Simulation summary

Calculations on a PKA on the Si sublattice of SiO₂ (α-quartz structure, bonded to 4 O, 180-atom cell at 0 K, kicked along [0.27 -1 0.73 -0.64], 49° from pointing at a bonded neighbour, on a line that passes 1.2 Å from the O atom 3.3 Å ahead) with r2SCAN molecular dynamics (remark: this method missed its lab check in oxides; from the kinematics of one head-on collision with a free atom) yield a kinematic threshold energy Eth of incident Xe ions for any lasting lattice damage of 58.9 eV and a minimum incident electron energy to transfer the threshold displacement energy (any surviving defect) of 331 keV.